Computed values

Formula & Space group & System & Functional & Remark & Result \\
\hline
gas-phase dissociative electron attachment e⁻ + Ta(NtBu)(NMe2) → Ta(NtBu)⁻ + NMe2 & - & - & PBE0-D3(BJ)//ωB97X-D3(BJ) & not checked against measurements & thermochemical threshold energy at 0 K 3.14 eV \\
rhombohedral Ga1 In1 O4 Zn1 & R3m & gallium-site arsenic (As_Ga), ordered structural model, uncharged defect, orientation-averaged & HSE06 (partly with r2SCAN force constants) + T-matrix and Boltzmann transport & the same calculation in r2SCAN missed its lab check; the real, disordered material conducts heat much less well & lattice thermal conductivity at 300 K (1e17 defects/cm³) 25.4 W/(m K); lattice thermal conductivity at 300 K (1e18 defects/cm³) 25.1 W/(m K); lattice thermal conductivity at 300 K (1e19 defects/cm³) 23.4 W/(m K); lattice thermal conductivity at 300 K (1e20 defects/cm³) 17.3 W/(m K); lattice thermal conductivity at 300 K (1e21 defects/cm³) 8.89 W/(m K) \\